Task: estimate the r2SCAN molecular dynamics result for a lattice Se atom given an initial recoil energy in WSe2 (2H polytype (3 W neighbours), 150-atom box at 0 K on the r2SCAN+rVV10 lattice, knock-on aimed ~3° off one bond, into its partner, 3° from head-on at a bonded neighbour, 46° from the c axis, clearing the W atom 2.5 Å ahead by 0.1 Å).
Answer: peak kinetic energy of the most energetic secondary recoil for a primary recoil of 6.91 eV 3.5 eV, peak kinetic energy of the most energetic secondary recoil for a primary recoil of 11.9 eV 6.7 eV, peak kinetic energy of the most energetic secondary recoil for a primary recoil of 17.2 eV 10.2 eV, peak kinetic energy of the most energetic secondary recoil for a primary recoil of 20.6 eV 12.6 eV, peak kinetic energy of the most energetic secondary recoil for a primary recoil of 24.8 eV 15.5 eV and peak kinetic energy of the most energetic secondary recoil for a primary recoil of 29.7 eV 19.0 eV

Q: What does r2SCAN molecular dynamics give for a recoiling Te atom in Sb2Te3 (tetradymite structure, bonded to 6 Sb, 140-atom cell at 0 K, at r2SCAN+rVV10's lattice, kicked about 3° off [10-10], 36° from pointing at a bonded neighbour, on a line that passes 1.9 Å from the Sb atom 2.6 Å ahead)?
A: The peak kinetic energy of the most energetic secondary recoil for a primary recoil of 6.91 eV is 1.3 eV, the peak kinetic energy of the most energetic secondary recoil for a primary recoil of 9.95 eV is 1.9 eV, the peak kinetic energy of the most energetic secondary recoil for a primary recoil of 10.9 eV is 2.1 eV and the peak kinetic energy of the most energetic secondary recoil for a primary recoil of 11.9 eV is 2.3 eV.